Q: What does HSE give for the point defect Co_Pd (site 1 of 4) in trigonal Al9Pd13 in P-3m1, no. 164 (1/26 substitution)?
A: The density of states within about 0.4 eV of the Fermi level is 0.233 states/eV per atom, the spin polarisation near the Fermi level is -0.35 %, the net spin moment of the cell is 2.018 μB and the largest spin moment on one atom is 2.064 μB.

Q: What does r²SCAN-L give for Ta4Nb4AsP7 in Cm?
A: The density of states within about 0.4 eV of the Fermi level is 0.210 states/eV per atom.

Q: What does HSE give for orthorhombic CuLa2Pt4Si3 in C222, no. 21?
A: The density of states within about 0.4 eV of the Fermi level is 0.382 states/eV per atom.

Task: estimate the r²SCAN result for the neutral point defect V_Ga (site 1 of 4) in monoclinic Al4AsGa4N7 in Cm, no. 8 (32-atom simulation cell) (remark: doubtful: a missing or small moment may come from starting with too little spin, or none).
Answer: density of states within about 0.4 eV of the Fermi level 0.156 states/eV per atom

Task: estimate the r²SCAN+D3(BJ) result for the point defect In_Mo in trigonal MoN3NbZr in P-3m1, no. 164 (1/8 substitution).
Answer: density of states within about 0.4 eV of the Fermi level 0.382 states/eV per atom

Q: What does r²SCAN give for hexagonal BaPd5 in P6/mmm, no. 191?
A: The density of states within about 0.4 eV of the Fermi level is 0.833 states/eV per atom.

Q: What does optB88-vdW give for orthorhombic Cu2La2O5 in Pbam, no. 55?
A: The density of states within about 0.4 eV of the Fermi level is 0.249 states/eV per atom.

Q: What does HSE give for In substituting for Nb in NbRh in P4/mmm (12.5% In)?
A: The density of states within about 0.4 eV of the Fermi level is 0.624 states/eV per atom.

Task: estimate the HSE12s result for the neutral point defect V_Rh (14-fold site) in rhombohedral AuRh4Ti3 in R-3m, no. 166 (32-atom simulation cell).
Answer: density of states within about 0.4 eV of the Fermi level 0.424 states/eV per atom

Task: estimate the GGA-PBEsol result for CoGa4Al in I4/mcm.
Answer: density of states within about 0.4 eV of the Fermi level 0.404 states/eV per atom

Q: What does r²SCAN give for orthorhombic InN2Sc3Ti2Zn2 in Fmmm, no. 69?
A: The density of states within about 0.4 eV of the Fermi level is 0.596 states/eV per atom.

Task: estimate the r²SCAN result for a neutral H interstitial in NbCo4Au in F-43m (24-atom cell).
Answer: density of states within about 0.4 eV of the Fermi level 0.886 states/eV per atom, spin polarisation near the Fermi level -47.46 %, net spin moment of the cell 23.36 μB and largest spin moment on one atom 1.832 μB

Q: What does HSE give for the point defect Mn_Mg in tetragonal AuMgSc2 in P4/mmm, no. 123 (1/8 substitution)?
A: The density of states within about 0.4 eV of the Fermi level is 0.345 states/eV per atom.

Q: What does r²SCAN-L give for the neutral point defect H_i in rhombohedral Se3Ti2 in R-3, no. 148 (30-atom simulation cell)?
A: The density of states within about 0.4 eV of the Fermi level is 0.677 states/eV per atom.

Task: estimate the HSE result for the neutral point defect Au_i in tetragonal Au4MgSi3Sr2 in P-4m2, no. 115 (40-atom simulation cell).
Answer: density of states within about 0.4 eV of the Fermi level 0.302 states/eV per atom

Q: What does LDA give for orthorhombic CdCu2Se2SnTe2 in Fmm2, no. 42?
A: The density of states within about 0.4 eV of the Fermi level is 0.164 states/eV per atom.